DFT results

| crystal | system | theory | mean length of the Ga–N bonds to the ligand's amine donors [Å] | mean Ga–O(water) bond distance [Å] | number of H-bonds donated by the solute to the outer waters | n$_{HB}$ accepted from outer-shell waters |
|---|---|---|---|---|---|---|
| aqueous [Ga(C2H8N2)(H2O)4]³⁺ | octahedral, singlet, ligand bound by 2 amine N; ligand, in any protonation state: ethylenediamine | B3LYP-D4/C-PCM with 12 explicit outer waters | 2.074 | 2.015 | 9 | 1 |